Computed values

formula & space group & functional & valence-band separation E_v1 − E_v2 [eV] \\
\hline
InY₃Na₄O₈ & R3̄m, rhombohedral & r²SCAN & 0.00 \\
AcBa₂TlF₈ & I4̄m2, tetragonal & r²SCAN & 1.73 \\